Simulation summary

compound	case	theory	remark	result
amorphous InGaZnO4	Zn atom (bonded to 4 O; 3.46 Å from the defect) at an O vacancy holding one H (charge -1; as H on metal; the missing O was bonded to 3 In and 1 Ga; nearest metals In at 1.6 Å, In at 1.8 Å, In at 2.2 Å, Zn at 3.5 Å and Ga at 3.6 Å)	r2SCAN	such values missed their lab check; a learned potential made the glass; metals trap two of the electrons, and in HSE06 such forms are almost never as stable as charge +1	⁶⁷Zn C_Q -14.2 MHz; quadrupolar asymmetry 0.60
a-In-Zn-O (cation ratio In:Zn = 1:3)	Zn atom (bonded to 4 O; 3.15 Å from the defect) at interstitial H (charge -1; as H on metal; nearest metals Zn at 1.7 Å, Zn at 1.7 Å, Zn at 2.6 Å, In at 3.0 Å and Zn at 3.1 Å)	LAK on r2SCAN geometries	such values missed their lab check; a learned potential made the glass; usually not the lowest form at this charge; includes a lasting rearrangement of the glass	⁶⁷Zn C_Q -15.0 MHz